With DFT-r2SCAN, we obtain for tetragonal CaGa₆ [P4/mmm, #123] a mean density of states in a window of roughly ±0.2 eV centred on E_F of 0.284 states/eV per atom. With DFT-r2SCAN, we obtain for orthorhombic HfN₂Nb [Pmmn, #59] a mean density of states in a window of roughly ±0.2 eV centred on E_F of 0.309 states/eV per atom. With DFT-HSE06, we obtain for tetragonal HfPtSr [P4/nmm, #129] a mean density of states in a window of roughly ±0.2 eV centred on E_F of 0.719 states/eV per atom, a shear modulus (VRH average) of 25.88 GPa, an aggregate Young's modulus Y (VRH) of 67.10 GPa, an elastic stiffness c11 of 119.5 GPa, an elastic stiffness c12 of 46.96 GPa and an elastic stiffness c13 of 36.25 GPa. With PBEsol+SOC, we obtain for orthorhombic Co₂CuY₂ [Immm, #71] (at the lattice parameters of Y₂Ir₂Cu) a mean density of states in a window of roughly ±0.2 eV centred on E_F of 0.906 states/eV per atom, a maximum spin magnetic moment on a single atom of 0.306 Bohr magnetons and a maximum absolute m_orb over all atomic sites of 0.029 Bohr magnetons.